Simulation summary

transition-state theory on optB88-vdW//r2SCAN+rVV10 (no better than guessing on published processes) run on bare Si0.5Ge0.5(100), with buckled dimers (p(2×2)) versus amorphous SiO2 with 4.1 OH per nm², initial uptake of Si2H6 with no inhibitor, precursor at 10 Pa (remark: r2SCAN+rVV10 missed its lab check on sticking probabilities; first steps on ideal surfaces, not a film's selectivity; one patch of a glass that a learned potential made; the limits are for a further step that takes 1 s or no time; the slab has a lower form; this approach missed its lab check on selectivity) finished: lower bound on the uptake rate ratio of bare SiGe to SiO₂ at 400 °C (in orders of magnitude) = 5.8, lower bound on the uptake rate ratio of bare SiGe to SiO₂ at 500 °C (in orders of magnitude) = 3.9, lower bound on the uptake rate ratio of bare SiGe to SiO₂ at 600 °C (in orders of magnitude) = 3.3, log10 relative uptake rate on bare SiGe vs. SiO₂ at 400 °C (upper limit) = 8.2, log10 relative uptake rate on bare SiGe vs. SiO₂ at 500 °C (upper limit) = 7.2, log10 relative uptake rate on bare SiGe vs. SiO₂ at 600 °C (upper limit) = 6.4